First-principles data

With r²SCAN+rVV10, we obtain for iPrOH adsorbed on bare Cu(111) (associative (non-dissociative) adsorption at 1.14 nm⁻²) a shortest bond from adsorbate O to surface Cu of 2.18 Å and a largest change in C-O bond length on adsorption of 0.026 Å.